Calculated properties

Compound  Space group  Case  Method  Result  expt.
TiAu4  I4/m  -  GGA-PBE  density 16.00 g/cm³; energy above competing phases -24 meV/atom; cohesive energy 3.79 eV/atom; states at Fermi level 0.51 per eV per atom  -
Cs2CrI3Br  Fmm2  -  r²SCAN+U  density 3.62 g/cm³; energy above competing phases 32 meV/atom  -
LiCrTcO4  Imm2  -  r²SCAN  density 5.04 g/cm³; energy above competing phases 2 meV/atom; cohesive energy 5.34 eV/atom  -
CeZrAs4  Pmc21  -  r²SCAN  density 6.98 g/cm³; energy above competing phases 58 meV/atom; cohesive energy 4.53 eV/atom; states at Fermi level 0.23 per eV per atom  -
YScS2  R-3m  -  r²SCAN  density 4.24 g/cm³; energy above competing phases 13 meV/atom; cohesive energy 5.69 eV/atom; states at Fermi level 0.49 per eV per atom  -
Li11Si2B3  Cmmm  -  GGA-PBE  density 1.18 g/cm³; cohesive energy 2.95 eV/atom; states at Fermi level 0.27 per eV per atom  -
YbPt2Sb  P63/mmc  -  GGA-PBE  density 13.77 g/cm³; energy above competing phases 68 meV/atom; cohesive energy 4.65 eV/atom; states at Fermi level 1.21 per eV per atom  -
AlTaO4  I41/amd  -  GGA-PBE  density 6.94 g/cm³; energy above competing phases 112 meV/atom; cohesive energy 6.82 eV/atom  AlTaO4 (alumotantite, Pbcn): density = 7.47 g/cm³
Hf2Os2CuAl2  I4mm  -  r²SCAN  density 12.83 g/cm³; cohesive energy 6.20 eV/atom; states at Fermi level 0.48 per eV per atom  -
RbTaWO6  Imma  -  r²SCAN  density 6.53 g/cm³; energy above competing phases 10 meV/atom; cohesive energy 6.44 eV/atom  -
LaNi4B  P6/mmm  -  r²SCAN  density 8.26 g/cm³; energy above competing phases -2 meV/atom; cohesive energy 5.17 eV/atom; states at Fermi level 0.40 per eV per atom  -
Li2MnSiO4  Cm  -  r²SCAN+U  density 3.15 g/cm³  -
cesium hexachloroantimonate (CsSbCl6)  R-3  -  r²SCAN  density 3.15 g/cm³; energy above competing phases 14 meV/atom; cohesive energy 2.68 eV/atom  -
MoIBr2  Cmcm  -  r²SCAN+U  density 4.42 g/cm³  -
pentamagnesium digallide (Mg5Ga2)  Ibam  -  r²SCAN  density 3.07 g/cm³; energy above competing phases -10 meV/atom; cohesive energy 2.18 eV/atom; states at Fermi level 0.35 per eV per atom  -
Hf3Nb2Ge3  P63/mcm  -  r²SCAN  density 10.76 g/cm³; cohesive energy 6.18 eV/atom; states at Fermi level 0.54 per eV per atom  -
gadolinium borate (GdBO3)  P21/c  -  GGA-PBE  density 7.03 g/cm³; cohesive energy 6.72 eV/atom  -
Na4PdO3  P-1  -  r²SCAN  density 3.57 g/cm³; energy above competing phases 63 meV/atom  -
Hg2CrO4  Fd-3m  -  r²SCAN+U  density 8.31 g/cm³; states at Fermi level 0.228 per eV per atom  -
Co(OH)3  P1  -  r²SCAN+U+rVV10  density 3.66 g/cm³; energy above competing phases 19 meV/atom  Co(OH)3 (phase not stated): density = 4.46 g/cm³
YFeSi  P4/nmm  NSP calculation  r²SCAN  density 5.44 g/cm³; cohesive energy 4.98 eV/atom; states at Fermi level 0.773 per eV per atom  -
CaY2Se4  Fd-3m  -  GGA-PBE  density 4.08 g/cm³; energy above competing phases 48 meV/atom; cohesive energy 4.87 eV/atom  CaY2Se4 (Yb3Se4 type): density = 4.47 g/cm³ (X-ray)
SrCaMgIrO6  P1  -  r²SCAN  density 6.14 g/cm³; energy above competing phases 17 meV/atom; cohesive energy 5.28 eV/atom  -
CuNiO(PO4)  C2/c  -  r²SCAN  density 4.63 g/cm³; energy above competing phases 37 meV/atom; cohesive energy 4.82 eV/atom  -